{"compound": "Li4Cd3ZnP4", "space_group": "I-42m, No. 121", "method": "DFT-HSE06", "theoretical energy gap [eV]": 1.6}
{"compound": "LuHf2Rh2Sb3", "space_group": "P3m1, No. 156", "method": "DFT-r2SCAN", "volumetric mass density [g/cm3]": 10.14, "energy of cohesion [eV per atom]": 5.46}
{"compound": "RbCd4Bi2As", "space_group": "R-3m, No. 166", "method": "r²SCAN+rVV10", "theoretical energy gap [eV]": 0.0}
{"compound": "ScNi2Al5", "space_group": "I4/mmm, No. 139", "method": "phonons alone in PBEsol, at 300 K", "electron λ_mfp(300 K) [nm]": 12.3}